Computed values

| Crystal | Symmetry | Theory | Remark | Result |
|---|---|---|---|---|
| Zn2Cd2Se3Te | Pm, monoclinic | DFT (r2SCAN) | - | directional harmonic mean hole mass ⟨1/mh*⟩⁻¹ 0.278 mₑ |
| BaYSe2F | P4/mmm, tetragonal | DFT (r2SCAN) | - | directional harmonic mean hole mass ⟨1/mh*⟩⁻¹ 0.473 mₑ |
| Sr4B2O6BrCl | P3m1, trigonal | DFT (PBEsol) | - | directional harmonic mean hole mass ⟨1/mh*⟩⁻¹ 1.400 mₑ; GH 28.86 GPa; aggregate Young's modulus Y (VRH) 74.14 GPa; c11 129.9 GPa; c12 46.33 GPa |
| MgSc2HfO6 | R-3, rhombohedral | r²SCAN+D3(BJ)-ATM | - | directional harmonic mean hole mass ⟨1/mh*⟩⁻¹ 2.823 mₑ |
| ScAuS2 | R-3m, rhombohedral | AM05 | - | directional harmonic mean hole mass ⟨1/mh*⟩⁻¹ 0.392 mₑ |
| K2SCl6 | Fm-3m | DFT (r2SCAN) | - | directional harmonic mean hole mass ⟨1/mh*⟩⁻¹ 1.889 mₑ |
| InScGaB2N5 | Cm, monoclinic | DFT (PBEsol) | doubtful | directional harmonic mean hole mass ⟨1/mh*⟩⁻¹ 0.689 mₑ |
| Bi2OSe2 | Cmc21 | revTPSS | - | directional harmonic mean hole mass ⟨1/mh*⟩⁻¹ 0.659 mₑ |
| Cu2CdSiS2Te2 | Fmm2, orthorhombic | DFT (r2SCAN) | - | directional harmonic mean hole mass ⟨1/mh*⟩⁻¹ 0.503 mₑ |
| NaBaSF | P4/nmm, tetragonal | DFT (r2SCAN) | - | directional harmonic mean hole mass ⟨1/mh*⟩⁻¹ 1.282 mₑ |
| SrTl2O2 | R-3m, rhombohedral | r²SCAN+D3(BJ) | doubtful | directional harmonic mean hole mass ⟨1/mh*⟩⁻¹ 0.692 mₑ |
| Sc4In3N7 | R-3m, rhombohedral | DFT (r2SCAN) | - | directional harmonic mean hole mass ⟨1/mh*⟩⁻¹ 0.425 mₑ |
| AgCuAl2Se4 | I-42m, tetragonal | DFT (r2SCAN) | - | directional harmonic mean hole mass ⟨1/mh*⟩⁻¹ 0.417 mₑ; GH 23.49 GPa; aggregate Young's modulus Y (VRH) 63.05 GPa; c11 87.20 GPa; c12 59.67 GPa |
| BaY2O4 | Fd-3m, cubic | DFT (r2SCAN) | - | directional harmonic mean hole mass ⟨1/mh*⟩⁻¹ 1.434 mₑ |
| Li2InAlSe2S2 | C2 | r²SCAN+D3(BJ) | - | directional harmonic mean hole mass ⟨1/mh*⟩⁻¹ 0.621 mₑ; maximum zone-centre vibrational frequency of the computational cell 434.1 cm^-1; energy relative to the composition-weighted average of Li2InAlSe4 and Li2InAlS4 in their I-4 forms 4.096 meV/atom |
| Mg6ZrO8 | Fm-3m, cubic | DFT (PBEsol) | doubtful | directional harmonic mean hole mass ⟨1/mh*⟩⁻¹ 1.992 mₑ |